{"formula": "gas-phase dissociative ionization e⁻ + AsHMe2 → AsMe2 + H⁺ + 2 e⁻", "xc": "ωB97M-V//ωB97X-D3(BJ)", "remark": "not checked against measurements", "thermochemical reaction threshold ΔE(0 K) [eV]": 16.48}